r²SCAN+rVV10 run on Cd7MgAg16Si8Te8Se24 (Cm, no. 8), non-spin-polarized finished: enthalpy of formation = -0.36 eV per atom
DFT-r2SCAN run on AlMg8Si7As16 (P-4, no. 81) finished: modulus of elasticity in shear = 24 GPa, Young's modulus E = 64 GPa